Computed values

According to r²SCAN+rVV10//rev-vdW-DF2, Hf(NH3)I4 adsorbed on the Hf/N-terminated HfN(100) surface (remark: the same calculation in rev-vdW-DF2 missed its lab check) has a ΔE_f [Hf(s), HI(g), NH3(g), H2(g) reference] of -11.93 eV. At the rev-vdW-DF2 level, an adatom of Ni on free-standing monolayer GeS (puckered) (remark: the same atoms are lower as another defect; not checked against measurements) shows a formation energy of the neutral defect relative to bulk fcc Ni of 1.31 eV. At the HISS level, Au incorporated on the Zn sublattice in zinc blende ZnS [F-43m] (net spin 1 μB at charge 0 and 0 μB at charge -1) (remark: such values missed their lab check) shows an E_em for electron capture at q = 0 (vertical, if radiative) of 2.37 eV, an E_abs for electron photoemission to the conduction band from q = -1 (vertical) of 3.05 eV, a vertical luminescence energy for valence-band hole capture, initial defect charge -1 of 0.88 eV and a vertical absorption energy for exciting a valence band electron to the defect at charge 0 of 1.55 eV. According to HSE06 on r²SCAN geometries, nitrogen replacing silicon at the Shockley partial of 90° character in Si [Fd-3m] (Burgers vector 1/6⟨112⟩, line along ⟨110⟩, glide plane (111), core structure: glide set, with the single-period reconstruction, one defect per 15.4 Å of line) (remark: not checked against measurements) has a thermodynamically stable defect charge state at the core, midgap Fermi level of 0.00 e, a stable q (bulk site, E_F − E_V = E_g/2) of 0.00 e, a (+1/0) transition level above the bulk valence band maximum for the defect at the dislocation core of 0.43 eV, a (0/-1) transition level above the bulk valence band maximum for the defect at the dislocation core of 0.63 eV, a charge transition level ε(+1/0) in the bulk, relative to the VBM of 0.45 eV and a charge transition level ε(0/-1) in the bulk, relative to the VBM of 0.94 eV. According to r²SCAN+rVV10, a parallel bilayer of CdI2-type ZnBr2 on PtSe2 with its upper layer shifted 5/6 of the cell's long diagonal from AbC CaB stacking (sites lettered from the bottom, anions in capitals, strained to a common lattice, AbC AbC is at 1/3) (remark: not checked against measurements) has an E_rel (reference: AbC AbC stacking) of 37.64 meV per unit cell, a d_int (distance between the layers' facing atomic planes) of 3.593 Å and a potential step (top vacuum minus bottom vacuum) of 112.7 mV. According to RPBE//rev-vdW-DF2, Ti(N(CH3)2)Cl2 adsorbed on Si-terminated C49-TiSi2(021) (axes a < c < b) (remark: the same calculation in rev-vdW-DF2 missed its lab check) has a formation energy w.r.t. Ti(s) + CH4(g) + NH3(g) + HCl(g) + H2(g) of -1.07 eV. At the transition-state theory with Eckart tunneling on CCSD(T)//ωB97X-D3(BJ) level, the reaction CpIn(g) + HI(g) → InI(g) + C5H6(g) (remark: the same calculation in ωB97M-V missed its lab check on rates; its basis overbinds saddles with such heavy atoms, so the barrier is probably too low) shows a log10 of the high-pressure-limit rate constant (cm³ molecule⁻¹ s⁻¹) at 100 °C of -18.6, a log10 of the high-pressure-limit rate constant (cm³ molecule⁻¹ s⁻¹) at 200 °C of -17.4, a log10 of the high-pressure-limit rate constant (cm³ molecule⁻¹ s⁻¹) at 300 °C of -16.6 and a log10 of the high-pressure-limit rate constant (cm³ molecule⁻¹ s⁻¹) at 400 °C of -16.0. According to r²SCAN+rVV10//rev-vdW-DF2, the reaction Mo((CH3)3CN)2(N(CH3)2)2* → Mo(CH3C(CH2)(CH3)N)((CH3)3CN)(N(CH3)2)2* + H* on Si-terminated tetragonal MoSi2(112) precovered with 2.4 N(CH3)2 per nm² (1.65 nm² cell) (remark: the same calculation in rev-vdW-DF2 missed its lab check on clean surfaces' barriers; the layer rearranges into a higher form than its reference, and a lower one may exist) has an E_TS − E_IS, with the adsorbed reactant as initial state of 1.85 eV and a transition-state energy relative to the gas-phase reactant of -0.82 eV.